DFT results

1. hafnium nickel stannide half-Heusler: r2SCANh formation energy -0.7 eV/atom
2. AgV3O8 in P21/m: r2SCAN magnetic moment 0.0 μB/atom
3. Fe4Ni in R-3m, (11-20) surface: r2SCAN surface energy 2.4 J/m2
4. Ba24ZrMo7O48 in P1: HSE06 computed band gap 2.1 eV
5. Ag7In6 in R-3m, (10-11) surface: r2SCAN work function 4.3 eV
6. Ag4Lu (110) surface in I4/m: r2SCAN surface energy 1.3 J/m2
7. Cu3LaSi2 (20-1) surface in C2/m: r2SCAN surface energy 1.2 J/m2
8. In2SbAs in P-4m2: r2SCAN+rVV10 volume 31 Å³/atom
9. Al20Cr2Ce in Fd-3m: r2SCAN root-mean-square Fermi velocity 3.11 10⁵ m/s, plasma frequency along a 2.70 eV, plasma frequency along b 2.70 eV, plasma frequency along c 2.70 eV
10. WScO4 in P2/c: r2SCAN+U density 7.08 g/cm³, energy above competing phases 35 meV/atom
11. Ca13Al14 in C2/m: r2SCAN formation energy -0.3 eV/atom
12. Ga2SbP in P-4m2: r2SCAN+rVV10 bulk modulus 69 GPa
13. C40 tantalum disilicide: r2SCAN elongation of the equilibrium shape 1.08, flatness of the equilibrium shape 1, mean surface energy of the equilibrium shape 2.06 J/m², formation energy of a 5 nm particle -0.227 eV per atom, sphericity of the equilibrium shape 0.95
14. CuYTeSe (110) surface in P2_1/c: r2SCAN+rVV10 surface energy 0.6 J/m2
15. FeCu3Se4 (111) surface in P-43m: r2SCAN surface energy 0.4 J/m2
16. Ru3Sc5 in P6_3/mcm: PBEsol density 6.00 g/cm³, energy above competing phases 72 meV/atom, states at Fermi level 0.72 per eV per atom
17. SnTi23Zn12O60 in Cm: r2SCAN formation energy -2.7 eV/atom
18. Ga8IrY2 (100) surface in P4/mmm: r2SCAN surface energy 1.0 J/m2
19. In2Ni3Se2 in R-3m: r2SCAN formation energy -0.4 eV/atom
20. TmPr15I16O80 in C2: HSE06 (remark: 4f levels left out) computed band gap 3.2 eV
21. TiSc2O5 in Cmcm: HSE06 with spin-orbit coupling where it matters, over all directions electron effective mass 4.06 m_e
22. VTi2O5 in Cc: r2SCAN+U formation energy -3.0 eV/atom
23. Cd2MgSe3 (010) surface in Imm2: r2SCAN+rVV10 surface energy 0.5 J/m2
24. Sn15TiBi16O56 in P-1: r2SCAN volume 14 Å³/atom
25. MnFe3O5 in Cmcm: r2SCAN+U formation energy -1.7 eV/atom
26. Sc2SiTe in R-3m: PBEsol bulk modulus 74 GPa
27. CaSO4 in P6222, (10-10) surface: r2SCAN semilocal electron affinity 1.33 eV, semilocal ionisation energy 7.87 eV
28. Zr3Ba4O10 in I4/mmm: r2SCAN volume 16 Å³/atom
29. RhLaS3 in Pnma, neutral vacancy on the Rh sublattice, rhodium-rich environment: r2SCAN formation energy 3.1 eV
30. HfYN2 in R-3m: r2SCAN elongation of the equilibrium shape 1.01, flatness of the equilibrium shape 1, share of the equilibrium shape on its main form of face 99 %, mean surface energy of the equilibrium shape 1.419 J/m², formation energy of a 5 nm particle -1.810 eV per atom, sphericity of the equilibrium shape 0.81
31. NdBi2AuO4 in P4/mmm: r2SCAN volume 18 Å³/atom
32. AlGaAg2O4 in P-3m1: r2SCAN+rVV10 density 6.87 g/cm³, energy above competing phases 8 meV/atom, cohesive energy 4.90 eV/atom